1. clean (010)-oriented NiSi surface (Pnma convention, b shorter than a and c), C atom (bonded to 3 H and Zn, and to Ni of the surface) of intact adsorbed ZnMe2, 0.89 nm⁻² coverage: r2SCAN ΔSCF on r2SCAN+rVV10 geometries (remark: not checked against measurements; the thin slab distorts; the surface is metastable, as it has a lower form; at best metastable, as a reacted form is lower) core-level C 1s binding-energy shift (relative to C bonded to 3 H and Zn in gaseous ZnMe2, after adding the adsorbate-free surface's work function) -1.69 eV, initial-state part of the C 1s shift (relative to C bonded to 3 H and Zn in gaseous ZnMe2, after adding the adsorbate-free surface's work function) 1.06 eV, final-state (screening) part of the C 1s shift (relative to C bonded to 3 H and Zn in gaseous ZnMe2, after adding the adsorbate-free surface's work function) -2.75 eV
2. (101) surface of α-cristobalite SiO2 with a single-silanol density of 4.9 nm⁻², C atom (in C5H9N2, which has no bond to the surface; bonded to 3 H and N; one of 2 alike) of reacted 1,3-dimethylimidazol-2-ylidene (turned into C5H9N2 (with H from the slab, with no bond to the surface)), 0.61 nm⁻² coverage: HSE06 ΔSCF on r2SCAN+rVV10 geometries (remark: not checked against measurements; other products may be lower) core-level C 1s binding-energy shift (relative to C bonded to 3 H and N in gaseous IMe) 0.73 eV
3. (-111)-oriented monoclinic HfO2 after surface hydroxylation (2.3 × 10¹⁴ terminal and 2.3 × 10¹⁴ bridging OH groups/cm²), C atom (in C6H18HfN3O3; bonded to 2 H, N and O) of the adsorbed product of the step O-Hf(NMe2)3* + O3 → O-Hf(NMe2)2(NMeCH2-OOOH)* (earlier: Hf(NMe2)4 binds at O-H and loses NMe2 as HNMe2), 0.76 nm⁻² coverage: PBEsol ΔSCF on r2SCAN+rVV10 geometries (remark: not checked against measurements; the product may have lower forms) C 1s XPS chemical shift vs. C bonded to 3 H and one N in gaseous tetrakis(dimethylamido)hafnium 0.67 eV
4. diamond cubic Si, C substitutional adjacent to a Sb substitutional, charge -1, atom: C with 3 Si at 1.87 to 1.89 Å, part of the defect: r2SCAN ΔSCF (remark: such values missed their lab check; one k-point can split like atoms by about 0.3 eV) C 1s XPS chemical shift vs. C on the Si site (q = 0) -2.11 eV, initial-state C 1s binding-energy shift with respect to the C_Si defect with charge 0 -1.73 eV, final-state screening term in ΔEB(C 1s) relative to C_Si(q = 0) -0.38 eV
5. clean α-Al2O3(0001) surface, C atom (bonded to 2 O and C, and to O of the surface) of intact adsorbed CF3COOH, 0.73 nm⁻² coverage: r2SCAN ΔSCF on r2SCAN+rVV10 geometries (remark: not checked against measurements; at best metastable, as a reacted form is lower; a bond of the surface opens) C 1s core-level shift with respect to C bound to 2 O and another C in gaseous CF3COOH -1.61 eV, initial-state C 1s binding energy shift with respect to C bound to 2 O and another C in gaseous CF3COOH 0.17 eV, relaxation contribution to the C 1s chemical shift, referenced to carbon bonded to 2 O and one C in the free CF3COOH molecule -1.78 eV
6. (10-10) face of beta-Si3N4 bearing 4.5 NH2 and 4.5 NH species per square nanometre, C atom (in C3H9Si; bonded to 3 H and Si; one of 3 alike) of the adsorbed product of the step N-H* + SiMe3(NMe2) → N-SiMe3* + HNMe2, 0.76 nm⁻² coverage: HSE06 ΔSCF on r2SCAN+rVV10 geometries (remark: not checked against measurements; the product may have lower forms) EB(C 1s) − EB(C 1s of C bonded to 3 H and one Si in SiMe3(NMe2) gas) -1.06 eV
7. bare Ru(0001), C atom (bonded to 3 H and C) of intact adsorbed EtOH, coverage 0.99 per nm²: PBEsol ΔSCF on r2SCAN+rVV10 geometries (remark: not checked against measurements) core-level C 1s binding-energy shift (relative to C bonded to 3 H and C in gaseous EtOH, after adding the adsorbate-free surface's work function) -1.06 eV
8. Ir(111) surface with a 1/4 ML (2×2) oxygen overlayer in fcc hollow sites, C atom (bonded to 2 H and 2 C; 2.5 Å above the adsorbate-free surface's top heavy atom) of intact adsorbed Ru(EtCp)2, 0.98 nm⁻² coverage: PBEsol ΔSCF on r2SCAN+rVV10 geometries (remark: not checked against measurements; partly dissociated, with a bond stretched by over 18%; the hole is probably overscreened in this small cell) core-level C 1s binding-energy shift (relative to C bonded to 2 H and 2 C in gaseous Ru(EtCp)2, after adding the adsorbate-free surface's work function) -0.01 eV
9. adsorbate-free Mo(110), C atom (bonded to H, N and C, and to Mo of the surface; one of 2 alike) of intact adsorbed pyrrole, 0.89 nm⁻² coverage: r2SCAN ΔSCF on r2SCAN+rVV10 geometries (remark: not checked against measurements) core-level C 1s binding-energy shift (relative to C bonded to H, N and C in gaseous pyrrole, after adding the adsorbate-free surface's work function) -1.38 eV, initial-state part of the C 1s shift (relative to C bonded to H, N and C in gaseous pyrrole, after adding the adsorbate-free surface's work function) 1.72 eV, final-state (screening) part of the C 1s shift (relative to C bonded to H, N and C in gaseous pyrrole, after adding the adsorbate-free surface's work function) -3.10 eV
10. bare Ge(100), with buckled dimers (p(2×2)), C atom (in CO; bonded to O, and to Ge of the surface) of reacted Mo(CO)6 (split into C5MoO5 (on Ge) and CO (on Ge)), coverage 0.78 per nm²: PBEsol ΔSCF on r2SCAN+rVV10 geometries (remark: not checked against measurements; other products may be lower; less sure, as electrons probably drifted into a level that the hole pulls down) core-level C 1s binding-energy shift (relative to C bonded to O and Mo in gaseous hexacarbonylmolybdenum) -2.10 eV
11. SiO2 on the polar faces of 4H-SiC, C atom (bonded to 3 Si at 1.78 to 1.79 Å; 0.0 Å from the defect's centre; 0.8 Å into the 4H-SiC from the interface at the C face (000-1) of 4H-SiC) at a C dangling bond (backed by three Si) (charge -1; 0.8 Å into the 4H-SiC from the interface at the C face (000-1) of 4H-SiC) in a stack: HSE06 ΔSCF (remark: atoms' shifts narrowly missed their lab check; one small model of the interface) ΔBE (C 1s, same atom, with defect minus without) -2.40 eV
12. clean C54-TiSi2(001), C atom (bonded to 2 C and F) of intact adsorbed hexafluorobutadiene, 0.64 nm⁻² coverage: PBEsol ΔSCF on r2SCAN+rVV10 geometries (remark: not checked against measurements; the thin slab distorts; the surface is metastable, as it has a lower form; at best metastable, as a reacted form is lower) core-level C 1s binding-energy shift (relative to C bonded to 2 C and F in gaseous C4F6, after adding the adsorbate-free surface's work function) -2.87 eV
13. clean (110)-oriented RuAl surface, C atom (in C4H4S; bonded to H and C, and to Al and 2 Ru of the surface) of reacted thiophene (rearranged), 1.00 nm⁻² coverage: PBEsol ΔSCF on r2SCAN+rVV10 geometries (remark: not checked against measurements; other products may be lower) core-level C 1s binding-energy shift (relative to C bonded to H, C and S in gaseous thiophene, after adding the adsorbate-free surface's work function) -2.17 eV